Relaxed structures from a DFT study of interstitial H near the interface of amorphous La2O3 on amorphous HfO2

They can include metastable forms and reference structures, such as a clean host or a free molecule. Learned potentials proposed many of the starting structures, and made any amorphous part.

A periodic cell (HHf40La36O134, net moment 1 μB), relaxed in HSE06:
211
Lattice="11 0 0 0 11 0 0 0 24.8596" pbc="T T T"
La 1.975 9.201 0.092
La 1.196 4.717 0.287
O 4.457 6.191 0.307
Hf 9.664 7.15 0.337
O 8.301 2.212 0.371
O 0.586 7.406 0.854
La 7.607 10.564 0.902
O 0.725 10.87 0.879
La 4.4 1.965 1.097
O 0.32 3.054 1.492
La 7.602 4.379 1.483
O 8.871 8.549 1.462
O 5.926 8.616 1.568
O 9.505 5.666 1.724
O 2.886 8.593 2.046
O 6.031 0.618 2.269
O 3.791 3.785 2.393
La 4.036 5.991 2.844
La 0.775 0.793 2.981
O 6.379 5.739 3.056
O 3.263 0.828 3.169
La 4.574 9.786 3.205
La 0.782 7.965 3.287
La 7.714 7.712 3.417
O 9.512 0.206 3.458
O 8.145 3.498 3.551
La 10.633 4.284 3.671
O 1.577 5.882 3.697
La 7.569 1.269 4.017
O 0.995 2.594 4.527
La 3.471 2.773 4.535
O 9.746 7.851 4.481
O 6.6 9.39 4.5
O 1.085 9.998 4.465
O 4.264 4.956 5.028
O 3.884 8.212 4.977
O 5.777 2.285 5.283
La 6.572 4.546 5.263
La 9.865 10.073 5.658
O 10.066 4.381 5.85
O 7.318 6.674 5.812
O 8.421 0.866 6.195
La 2.659 10.504 6.193
La 2.611 6.427 6.338
La 5.678 8.273 6.504
O 0.655 7.577 6.597
O 2.823 1.939 6.747
La 9.585 6.543 6.651
La 0.489 2.661 6.901
O 5.093 10.493 7.115
O 0.566 10.887 7.139
La 6.556 1.257 7.422
O 1.693 4.538 7.632
O 9.15 8.803 7.664
O 3.03 8.806 7.777
O 6.429 3.576 7.926
O 4.309 5.872 7.873
La 3.91 3.519 8.23
La 0.636 8.921 8.5
O 9.552 5.804 8.943
O 5.885 8.143 9.082
O 0.331 2.446 9.337
La 4.338 10.031 9.355
O 4.484 1.407 9.542
O 7.371 0.212 9.567
La 7.623 4.737 9.591
La 8.012 8.964 9.661
La 0.647 5.003 9.865
O 1.758 7.098 9.923
La 4.05 6.672 9.958
O 2.075 10.374 9.983
La 9.64 0.949 10.226
O 2.872 4.059 10.297
O 10.216 9.585 10.399
La 2.074 1.491 10.641
O 8.536 2.987 10.611
O 5.797 4.106 11.196
La 6.176 1.806 11.323
O 3.912 8.593 11.527
La 1.378 8.744 11.688
O 8.022 5.623 11.916
O 10.997 1.444 12.128
O 7.475 9.305 12.205
O 3.758 1.705 12.314
O 4.466 5.965 12.308
O 10.835 7.032 12.293
O 8.382 1.008 12.418
O 0.923 4.586 12.37
La 3.207 3.986 12.655
La 9.426 3.241 12.873
Hf 6.341 5.126 12.909
La 8.721 7.533 13.046
O 1.9 10.604 13.098
Hf 4.275 7.76 13.331
O 7.115 3.23 13.397
O 2.29 7.352 13.512
O 5.884 0.735 13.591
Hf 7.7 10.653 13.613
O 6.264 7.162 13.668
Hf 0.758 6.094 13.782
Hf 0.237 0.45 13.886
Hf 3.593 0.497 13.979
O 9.673 9.969 14.022
O 1.741 1.854 14.401
O 4.307 9.561 14.353
O 5.173 4.411 14.505
O 10.596 4.538 14.701
O 2.29 4.819 14.836
O 10.208 1.906 14.902
O 7.92 5.815 14.855
O 10.326 7.257 14.913
Hf 6.249 2.344 14.999
O 4.228 2.017 15.107
O 7.645 8.991 15.381
O 4.491 7.215 15.468
O 7.642 0.817 15.555
Hf 1.026 3.259 15.603
Hf 6.582 7.103 15.767
O 0.38 10.319 15.766
Hf 9.791 8.892 16.009
O 2.854 10.908 16
O 8.035 3.351 16.141
Hf 3.997 4.723 16.137
Hf 9.424 5.39 16.197
Hf 4.05 9.154 16.376
O 5.277 0.104 16.526
H 10.97 0.432 16.572
Hf 9.235 1.633 16.817
O 2.718 3.289 16.795
O 5.357 3.074 16.913
O 0.244 5.905 16.966
O 8.672 7.19 17.012
Hf 6.929 10.288 17.082
Hf 3.772 1.496 17.203
O 10.725 3.085 17.196
O 5.899 5.58 17.192
O 2.366 8.377 17.245
O 5.844 8.497 17.227
O 8.959 10.504 17.31
O 3.324 5.966 17.591
Hf 1.53 10.262 17.571
O 10.866 8.926 17.78
Hf 7.019 3.75 17.907
O 1.83 1.321 18.056
O 8.713 4.903 18.087
O 7.744 1.827 18.227
Hf 1.423 6.614 18.301
O 3.559 10.351 18.288
Hf 4.808 6.294 18.931
O 10.053 1.153 18.992
O 1.449 4.58 19.032
O 6.307 10.347 19.012
Hf 0.633 2.699 19.11
O 4.632 1.718 19.176
Hf 8.915 6.584 19.154
O 8.482 8.579 19.175
Hf 9.87 10.081 19.284
O 6.861 6.564 19.585
O 0.91 10.371 19.574
O 10.867 6.985 19.703
O 4.5 4.592 19.821
O 7.056 3.486 19.9
Hf 4.521 10.823 19.968
O 2.782 6.665 20.084
O 4.801 7.981 20.071
Hf 6.701 8.635 20.143
O 9.999 3.303 20.318
Hf 8.455 1.912 20.361
O 1.764 2.656 20.822
Hf 5.279 2.881 20.807
Hf 2.457 4.719 20.837
O 8.555 10.831 20.785
O 10.352 9.152 21.237
O 3.173 9.685 21.152
O 9.078 5.875 21.28
O 5.775 9.973 21.424
O 0.679 5.246 21.536
Hf 1.238 9.973 21.47
O 6.727 1.718 21.646
O 4.152 1.085 21.678
Hf 3.638 7.682 21.837
O 7.617 7.973 21.782
Hf 10.824 7.058 21.925
O 3.753 3.54 22.033
Hf 10.126 4.074 22.264
O 6.13 4.272 22.33
O 9.099 2.237 22.412
O 1.556 8.149 22.412
Hf 7.38 5.97 22.501
Hf 8.604 9.607 22.522
O 3.027 5.883 22.596
O 1.113 0.468 22.685
O 5.412 6.73 22.69
Hf 2.501 2.044 22.807
Hf 5.018 10.739 23.137
O 0.658 3.15 23.362
O 8.408 4.422 23.421
O 9.736 8.132 23.377
Hf 7.277 2.6 23.503
Hf 4.525 4.801 23.631
O 10.606 5.772 23.667
O 4.124 8.853 23.659
O 6.717 9.462 23.838
O 9.081 10.777 23.965
O 3.387 0.616 24.136
O 6.079 1.01 24.214
O 3.087 3.426 24.377
O 7.449 6.661 24.446
La 10.492 1.465 24.57
Hf 5.706 7.776 24.646
O 5.873 3.651 24.79

A periodic cell (Hf40La36O134), relaxed in r2SCAN:
210
Lattice="11 0 0 0 11 0 0 0 24.8596" pbc="T T T"
La 1.986 9.173 0.083
La 1.238 4.717 0.294
O 4.454 6.171 0.296
Hf 9.675 7.127 0.341
O 8.299 2.179 0.356
O 0.602 7.358 0.854
La 7.632 10.568 0.913
O 0.719 10.831 0.877
La 4.374 1.959 1.092
O 0.327 3.045 1.492
La 7.589 4.362 1.466
O 8.896 8.537 1.457
O 5.923 8.578 1.585
O 9.498 5.655 1.739
O 2.9 8.556 2.055
O 6.01 0.612 2.252
O 3.72 3.816 2.364
La 4.043 6.028 2.843
La 0.746 0.803 2.97
O 3.241 0.845 3.146
O 6.377 5.724 3.052
La 4.563 9.797 3.219
La 0.775 7.975 3.302
O 9.475 0.159 3.411
La 7.702 7.715 3.416
O 8.144 3.466 3.54
La 10.591 4.293 3.671
O 1.571 5.89 3.77
La 7.54 1.229 4.029
O 0.947 2.594 4.544
La 3.433 2.8 4.527
O 9.736 7.841 4.482
O 6.617 9.44 4.506
O 1.09 10.021 4.479
O 4.27 4.951 5.043
O 3.888 8.199 4.972
O 5.74 2.26 5.283
La 6.597 4.517 5.29
La 9.864 10.079 5.676
O 7.314 6.679 5.816
O 9.975 4.383 5.861
O 8.473 0.924 6.219
La 2.663 10.53 6.218
La 2.589 6.43 6.309
La 5.668 8.254 6.539
O 0.654 7.66 6.554
La 9.584 6.565 6.653
O 2.788 1.956 6.761
La 0.421 2.658 6.914
O 5.1 10.496 7.126
O 0.559 10.92 7.176
La 6.567 1.259 7.448
O 1.637 4.577 7.627
O 9.124 8.831 7.657
O 3.053 8.809 7.813
O 6.439 3.612 7.862
O 4.316 5.899 7.861
La 3.904 3.542 8.2
La 0.653 8.919 8.518
O 9.522 5.929 8.991
O 5.89 8.117 9.104
O 0.283 2.494 9.359
La 4.367 10.046 9.396
O 4.516 1.45 9.498
O 7.341 0.171 9.596
La 7.591 4.772 9.568
La 8.031 8.898 9.683
La 0.621 5.044 9.898
O 1.742 7.125 9.943
La 4.031 6.665 9.969
O 2.078 10.408 10.001
La 9.629 0.931 10.245
O 2.858 4.066 10.294
O 10.224 9.574 10.428
La 2.064 1.549 10.606
O 8.469 2.973 10.564
O 5.774 4.15 11.164
La 6.191 1.813 11.308
O 3.916 8.618 11.541
La 1.349 8.817 11.728
O 8.038 5.599 11.931
O 0.021 1.435 12.159
O 7.498 9.303 12.21
O 3.768 1.644 12.29
O 4.42 5.959 12.343
O 10.845 7.035 12.293
O 8.402 1.014 12.418
O 0.946 4.609 12.391
La 3.197 3.943 12.695
La 9.431 3.29 12.865
Hf 6.323 5.133 12.897
La 8.731 7.526 13.06
O 1.895 10.592 13.231
Hf 4.268 7.769 13.333
O 7.092 3.224 13.365
O 5.912 0.711 13.601
O 2.276 7.441 13.556
Hf 7.728 10.657 13.613
O 6.26 7.166 13.655
Hf 0.78 6.141 13.803
Hf 0.258 0.528 13.977
Hf 3.639 0.485 13.982
O 9.754 9.979 14.061
O 1.751 1.967 14.395
O 4.348 9.556 14.376
O 5.205 4.426 14.519
O 10.591 4.606 14.682
O 10.165 2.033 14.836
O 2.319 4.89 14.84
O 7.922 5.821 14.847
O 10.346 7.312 14.95
Hf 6.282 2.34 15.001
O 4.238 2.042 15.075
O 7.642 8.997 15.359
O 7.689 0.77 15.545
O 4.476 7.178 15.468
Hf 1.027 3.352 15.607
Hf 6.569 7.101 15.756
Hf 9.755 8.972 16.024
O 2.798 10.905 15.967
O 8.038 3.296 16.092
Hf 4.022 4.764 16.137
O 0.035 10.889 16.101
Hf 9.438 5.461 16.183
Hf 4.009 9.138 16.381
O 5.259 0.156 16.506
Hf 9.344 1.497 16.751
O 2.733 3.321 16.792
O 5.371 3.072 16.916
O 0.313 5.834 16.924
O 8.672 7.224 17.013
Hf 6.888 10.285 17.066
Hf 3.769 1.521 17.193
O 10.762 2.991 17.181
O 5.921 5.585 17.186
O 2.303 8.39 17.166
O 5.822 8.496 17.212
O 8.877 10.433 17.412
Hf 1.476 10.315 17.536
O 3.337 6.001 17.598
O 10.88 8.899 17.726
Hf 7.076 3.704 17.856
O 8.749 4.897 18.049
O 1.858 1.319 18.08
O 7.844 1.804 18.182
Hf 1.425 6.628 18.282
O 3.558 10.319 18.264
O 10.135 1.072 18.947
Hf 4.833 6.274 18.934
O 1.456 4.573 19.018
O 6.307 10.334 19.006
Hf 0.649 2.688 19.104
O 4.631 1.698 19.155
Hf 8.915 6.539 19.182
O 8.504 8.522 19.222
Hf 9.886 10.02 19.303
O 6.865 6.528 19.608
O 0.946 10.29 19.561
O 10.873 6.978 19.685
O 4.495 4.573 19.812
O 7.069 3.445 19.858
Hf 4.515 10.796 19.948
O 2.774 6.662 20.088
O 4.805 7.974 20.057
Hf 6.709 8.619 20.148
Hf 8.466 1.875 20.319
O 10 3.269 20.289
O 1.775 2.638 20.816
Hf 5.29 2.856 20.782
Hf 2.462 4.706 20.826
O 8.564 10.803 20.769
O 3.193 9.669 21.174
O 9.081 5.847 21.272
O 10.361 9.127 21.251
O 5.793 9.96 21.419
O 0.674 5.226 21.512
Hf 1.252 9.948 21.471
O 6.747 1.691 21.614
O 4.162 1.07 21.663
Hf 3.645 7.654 21.836
O 7.607 7.947 21.797
Hf 10.835 7.038 21.933
O 3.77 3.525 22.017
Hf 10.134 4.046 22.255
O 6.154 4.247 22.303
O 9.114 2.208 22.396
O 1.563 8.124 22.422
Hf 7.387 5.947 22.502
Hf 8.599 9.585 22.523
O 3.014 5.861 22.602
O 1.108 0.458 22.664
O 5.412 6.697 22.677
Hf 2.512 2.028 22.789
Hf 5.017 10.712 23.128
O 0.674 3.142 23.343
O 8.424 4.397 23.425
O 9.73 8.107 23.38
Hf 7.286 2.571 23.477
Hf 4.54 4.781 23.611
O 10.617 5.754 23.658
O 4.137 8.823 23.658
O 6.727 9.439 23.843
O 9.094 10.757 23.957
O 3.376 0.582 24.122
O 6.079 0.994 24.188
O 3.099 3.398 24.356
O 7.452 6.633 24.452
La 10.505 1.453 24.555
Hf 5.715 7.757 24.653
O 5.873 3.632 24.766

A periodic cell (HHf80La72O268, charge +1), relaxed in HSE06:
421
Lattice="11 11 0 -11 11 0 0 0 24.8596" pbc="T T T"
La -9.014 9.174 0.119
La 1.975 9.165 0.106
La 1.185 4.668 0.312
O 4.427 6.159 0.292
La 1.193 15.675 0.294
O 4.434 17.155 0.305
Hf -1.335 7.11 0.351
O -2.705 13.185 0.365
O 8.288 13.172 0.367
Hf -1.322 18.127 0.353
O 0.58 7.38 0.863
La -3.402 10.52 0.915
La 7.585 10.538 0.897
O -10.267 10.84 0.89
O 0.734 10.838 0.882
O 0.586 18.395 0.874
La -6.6 12.938 1.108
La 4.392 12.936 1.097
O -2.152 19.52 1.449
O 0.324 3.002 1.507
La -3.399 4.348 1.489
O -2.141 8.498 1.471
O 0.323 14.015 1.494
La -3.393 15.365 1.462
O -5.086 8.586 1.576
O 5.907 8.593 1.562
O -1.469 5.598 1.7
O -1.476 16.623 1.706
O 2.891 8.55 2.058
O -8.102 8.564 2.073
O -4.96 11.593 2.276
O 6.028 11.601 2.264
O -7.223 14.769 2.384
O 3.782 14.768 2.384
La 4.03 5.967 2.826
La 4.043 16.959 2.841
La 0.787 0.791 2.985
La 0.785 11.779 2.98
O -4.617 16.723 3.042
O -4.615 5.715 3.055
O 3.269 11.813 3.144
La -6.424 9.772 3.234
La 4.568 9.771 3.21
O -7.719 11.826 3.153
La 0.787 7.952 3.305
La 0.812 18.965 3.334
La -3.295 7.692 3.445
La 7.711 7.711 3.418
O -1.48 11.178 3.445
O 9.532 11.194 3.46
O -2.834 14.498 3.538
O -2.831 3.484 3.56
La -0.366 4.258 3.695
O 1.59 5.873 3.725
La -0.357 15.268 3.677
O 1.593 16.874 3.747
La 7.585 12.249 4.008
La -3.402 12.269 3.998
O -1.252 7.839 4.489
O -4.418 9.355 4.52
O 6.59 9.381 4.492
O -9.889 10.011 4.481
O 1.102 9.989 4.468
O 1.013 13.581 4.523
La 3.498 13.745 4.536
La -7.513 13.757 4.545
O -1.253 18.864 4.467
O 1.011 2.582 4.551
O 4.278 4.953 5.014
O -7.143 8.237 5.038
O 3.87 8.247 5.02
O 4.278 15.937 5.034
La -4.41 15.551 5.227
La -4.415 4.523 5.286
O -5.199 13.294 5.267
O 5.797 13.264 5.266
La -1.115 10.066 5.672
La 9.892 10.086 5.681
O -3.674 6.656 5.833
O -3.672 17.671 5.802
O -0.901 4.378 5.872
O -0.918 15.383 5.852
La -8.341 10.465 6.23
La 2.678 10.463 6.207
O -2.564 11.855 6.169
O 8.435 11.87 6.185
La 2.623 6.409 6.319
La 2.602 17.395 6.317
La -5.324 8.242 6.549
La 5.692 8.274 6.518
O 0.682 18.63 6.547
O 0.683 7.592 6.592
La -1.389 17.565 6.615
La -1.392 6.548 6.653
O 2.856 12.946 6.74
O -8.144 12.952 6.761
La 0.529 2.654 6.926
La 0.54 13.643 6.892
O -5.924 10.47 7.135
O 5.103 10.496 7.122
O 0.591 10.874 7.143
O -10.416 10.881 7.179
La -4.438 12.241 7.388
La 6.576 12.264 7.418
O 1.694 15.552 7.646
O 1.721 4.546 7.664
O -1.848 8.804 7.681
O -1.854 19.821 7.654
O 3.067 8.78 7.83
O 4.324 5.872 7.875
O -7.975 8.773 7.862
O 6.432 14.591 7.89
O 4.304 16.892 7.891
O -4.538 14.523 8.003
La -7.057 14.525 8.264
La 3.912 14.533 8.258
La 0.665 8.908 8.525
La 0.639 19.867 8.537
O -1.39 5.805 8.929
O -1.403 16.968 8.916
O -5.095 8.176 9.124
O 5.899 8.163 9.084
O 0.489 13.396 9.301
O 0.372 2.455 9.381
La -6.677 10.007 9.372
La 4.383 10.047 9.365
O -3.576 11.305 9.511
La -3.357 4.784 9.56
O 7.412 11.214 9.552
O -6.563 12.387 9.576
O 4.517 12.429 9.552
La -3.271 15.784 9.575
La 8.048 8.944 9.655
La -2.962 9.049 9.669
La 0.66 5.012 9.858
La 4.026 6.72 9.931
La 0.583 15.946 9.889
O 1.739 7.138 9.989
O -8.943 10.377 10.045
O 2.119 10.369 10.016
La 3.963 17.671 9.967
O 1.697 18.122 10.015
La -1.277 12.032 10.198
La 9.674 11.962 10.245
O 2.893 4.047 10.348
O 2.872 15.078 10.342
O -0.746 9.66 10.37
O -0.779 20.6 10.416
O -2.438 3.034 10.577
O -1.875 14.359 10.56
La -8.899 12.498 10.686
La 2.145 12.484 10.671
O -5.121 15.089 11.14
O 5.822 15.147 11.136
La -4.896 12.792 11.289
La 6.241 12.847 11.282
O -7.098 8.628 11.579
O 3.939 8.627 11.559
La 1.34 8.866 11.744
O -3.044 5.789 11.838
O -3.1 16.849 11.791
La 1.327 19.855 11.762
O -2.665 12.179 12.128
O 0.072 1.443 12.247
O 0.087 12.379 12.195
O 4.447 5.937 12.29
O -0.199 7.15 12.348
O 7.536 9.379 12.275
O -3.352 9.518 12.301
O 8.398 12.037 12.309
O 4.411 16.932 12.328
O 0.917 4.673 12.385
O -7.188 12.688 12.37
O 3.812 12.686 12.361
O 0.939 15.67 12.4
O -0.189 18.118 12.363
La 3.16 4.007 12.692
La 3.165 14.953 12.726
Hf -4.649 5.146 12.838
Hf -4.641 16.132 12.833
La -1.479 3.249 12.887
La -1.417 14.253 12.875
La -2.325 7.652 13.08
La -2.302 18.587 13.075
O 2.003 10.7 13.228
Hf -6.763 7.712 13.323
Hf 4.252 7.729 13.308
O -9.005 10.758 13.257
O 7.152 14.268 13.337
O -3.819 14.296 13.365
O 2.253 7.458 13.527
Hf 7.834 10.756 13.618
Hf -2.976 10.956 13.604
O 5.961 11.734 13.58
O -5.007 11.762 13.58
O 2.237 18.496 13.575
O -4.761 7.19 13.653
O 6.239 7.168 13.677
Hf 0.734 6.172 13.781
Hf 0.763 17.161 13.803
Hf -7.14 11.329 13.952
Hf 3.825 11.399 13.97
Hf 0.284 0.557 14.1
O -1.159 9.883 14.111
O 9.829 9.967 14.086
Hf 0.378 11.581 14.097
O -6.57 9.436 14.433
O 4.407 9.465 14.413
O -5.83 15.337 14.444
O -1.437 12.517 14.525
O 5.214 15.372 14.476
O 1.322 13.254 14.622
O -1.186 1.792 14.7
O 1.472 2.291 14.728
O -0.39 4.572 14.741
O -0.418 15.584 14.71
O -3.125 5.825 14.835
O -3.092 16.836 14.839
O 2.375 5.047 14.882
H -8.565 13.17 14.878
O 2.384 16.013 14.861
O -0.705 7.235 15.007
Hf -4.734 13.432 14.951
Hf 6.272 13.424 14.964
O -0.676 18.277 15.018
O -6.907 12.942 15.07
O 4.184 12.993 15.07
O -3.354 8.951 15.437
O 7.655 9.006 15.372
O -6.544 7.055 15.467
O 4.467 7.075 15.472
O -3.521 11.734 15.64
O 7.558 11.77 15.607
Hf -4.458 7.124 15.74
Hf 6.57 7.137 15.74
O -8.269 10.835 15.93
O 2.734 10.875 15.914
Hf 1.112 14.693 15.945
O -2.975 14.255 16.042
O -2.971 3.327 16.07
Hf 1.1 3.875 16.123
Hf 4.12 4.911 16.095
Hf -1.644 5.463 16.13
Hf -1.285 8.932 16.052
Hf 4.112 15.88 16.112
Hf -1.573 16.523 16.142
Hf -1.271 19.974 16.061
O -0.017 11 16.168
O -0.015 21.955 16.168
Hf -7.054 9.104 16.425
Hf 3.965 9.13 16.403
O -5.869 11.029 16.512
O 5.154 11.064 16.487
Hf -1.733 12.439 16.634
Hf 9.3 12.473 16.698
O 2.92 3.429 16.847
O -5.554 14.002 16.845
O 0.392 5.704 16.912
O 5.433 14.026 16.865
O 2.887 14.423 16.86
O 0.41 16.665 16.883
O -2.308 7.2 17.046
Hf -4.164 10.244 17.042
Hf 6.843 10.289 17.048
O -2.322 18.25 17.028
O -0.309 2.929 17.213
O -5.075 5.572 17.196
O -5.245 8.447 17.214
O 2.252 8.383 17.195
O 5.786 8.488 17.181
Hf -7.226 12.502 17.205
Hf 3.764 12.532 17.171
O -0.315 13.877 17.155
O -5.08 16.575 17.178
O 2.238 19.367 17.218
O -2.163 10.435 17.425
O 8.833 10.43 17.427
Hf 1.447 10.353 17.544
O 3.329 6.035 17.626
Hf -9.55 10.331 17.563
O 3.348 17.028 17.633
O -0.14 8.92 17.722
O -0.154 19.933 17.744
Hf -3.886 14.646 17.837
Hf 7.089 14.668 17.863
O -2.256 4.89 18.032
O -9.148 12.364 18.046
O -2.262 15.912 17.997
O 1.846 12.364 18.054
O -3.077 12.812 18.198
O 7.86 12.804 18.19
Hf 1.442 6.676 18.319
O -7.509 10.316 18.283
O 3.503 10.324 18.252
Hf 1.44 17.586 18.313
O 1.425 4.478 18.976
Hf 4.83 6.235 18.955
Hf -6.165 6.25 18.968
O -4.748 10.299 18.992
O 6.254 10.304 18.989
O 1.424 15.507 19.01
O -0.903 1.042 19.068
O 4.622 12.689 19.143
Hf 0.576 2.606 19.188
Hf -2.114 6.512 19.193
O -2.521 8.494 19.23
O 8.482 8.491 19.25
O -0.869 12.029 19.173
O -6.375 12.68 19.153
Hf 0.568 13.626 19.165
Hf -2.117 17.511 19.202
Hf -1.142 9.991 19.334
Hf 9.853 9.999 19.333
O -4.15 6.515 19.623
O -10.08 10.313 19.583
O 0.938 10.258 19.559
O -4.159 17.513 19.606
O -0.146 17.94 19.646
O -0.144 6.958 19.656
O 4.448 4.551 19.831
O -3.97 14.411 19.843
O 4.461 15.554 19.837
Hf 4.474 10.793 19.941
O 7.039 14.419 19.868
Hf -6.519 10.782 19.962
O 2.699 6.64 20.067
O -6.208 7.928 20.101
O 4.78 7.914 20.083
O 2.724 17.633 20.086
Hf -4.308 8.619 20.164
Hf 6.678 8.61 20.153
O -1.056 3.268 20.318
O -1.067 14.301 20.302
Hf -2.553 12.843 20.351
Hf 8.431 12.848 20.351
Hf 2.431 4.665 20.807
O -2.521 10.728 20.791
O 8.501 10.753 20.792
O 1.717 13.611 20.84
Hf -5.725 13.844 20.796
Hf 5.267 13.842 20.795
Hf 2.437 15.67 20.826
O 1.724 2.605 20.854
O 3.162 9.641 21.145
O -7.841 9.639 21.16
O -1.931 5.85 21.287
O -0.651 9.109 21.26
O -1.937 16.858 21.283
O -0.651 20.103 21.255
O -5.257 9.948 21.418
O 5.736 9.944 21.4
O 0.645 5.193 21.495
Hf -9.767 9.934 21.488
Hf 1.235 9.933 21.477
O 0.649 16.201 21.51
O -4.28 12.682 21.639
O 6.712 12.676 21.638
O -6.865 12.05 21.666
O 4.128 12.051 21.653
Hf 3.62 7.644 21.85
O -3.424 7.935 21.811
O 7.563 7.936 21.802
Hf -0.175 7.008 21.943
Hf -7.38 7.639 21.858
Hf -0.176 18.012 21.943
O -7.268 14.497 22.021
O 3.734 14.495 22.026
Hf -0.886 4.024 22.275
Hf -0.886 15.026 22.266
O -4.879 15.238 22.304
O 6.122 15.231 22.316
O -1.912 2.185 22.412
O 1.548 8.114 22.428
O -1.9 13.183 22.407
O 1.544 19.111 22.437
Hf -3.637 5.936 22.512
Hf -2.417 9.555 22.548
Hf 8.577 9.555 22.54
Hf -3.639 16.939 22.513
O 3.006 5.835 22.558
O 3.003 16.834 22.586
O -5.61 6.677 22.704
O 5.388 6.681 22.697
O -9.894 11.431 22.698
O 1.102 11.432 22.685
Hf -8.505 13.009 22.825
Hf 2.487 13.007 22.815
Hf -5.991 10.706 23.138
Hf 5.003 10.71 23.121
O 0.642 3.111 23.378
O -2.597 4.387 23.419
O -1.285 8.066 23.378
O 0.644 14.115 23.368
O -2.597 15.385 23.411
O -1.297 19.065 23.371
Hf -3.729 13.56 23.499
Hf 7.267 13.564 23.5
Hf 4.51 4.763 23.615
O 4.111 8.816 23.644
Hf 4.515 15.761 23.626
O -0.378 5.731 23.658
O -6.883 8.814 23.658
O -0.385 16.738 23.663
O -4.296 9.427 23.843
O 6.698 9.432 23.828
O -1.918 10.724 23.986
O 9.082 10.722 23.974
O -7.613 11.583 24.139
O 3.381 11.581 24.124
O -4.923 11.976 24.209
O 6.067 11.978 24.201
O 3.079 3.391 24.376
O 3.077 14.387 24.375
O -3.57 6.616 24.458
O -3.579 17.614 24.457
La -0.517 1.416 24.581
Hf 5.689 7.74 24.648
La -0.516 12.422 24.578
Hf -5.306 7.736 24.66
O -5.132 14.626 24.769
O 5.867 14.623 24.783
